Calculated properties

InGaZnO4 [P2/m], Li on Zn's site, Ga and Zn ordered in rows, charge +1, spin 1, about C1 symmetry / r2SCAN on HSE06 geometries / N↑ − N↓ summed over all Ga atoms: -0.04 electrons / N↑ − N↓ summed over all In atoms: -0.01 electrons / N↑ − N↓ summed over all Li atoms: -0.01 electrons / N↑ − N↓ summed over all O atoms: 2.00 electrons / N↑ − N↓ summed over all Zn atoms: 0.06 electrons